Calculated properties

Calculations on O_i at the (111) twin boundary in MnP-type NiSi (best interstitial site found, one segregated atom per 1.14 nm² of boundary plane) with r2SCAN (remark: not checked against measurements) yield a segregation energy from its most stable form, which pushes one Ni off its site into an interstice, in bulk NiSi (negative if bound) of -1.97 eV.